First-principles data

[r2SCAN meta-GGA] WSmO3N (P-1) (remark: 4f moments left out): total magnetic moment per atom = 0.00 μ_B/atom
[r2SCAN meta-GGA] RhScSe (F-43m): total magnetic moment per atom = 0.00 μ_B/atom
[rev-vdW-DF2] δ-ammonium bromide: total magnetic moment per atom = 0.00 μ_B/atom
[r2SCAN meta-GGA] LiCaO (P4/nmm): total magnetic moment per atom = 0.00 μ_B/atom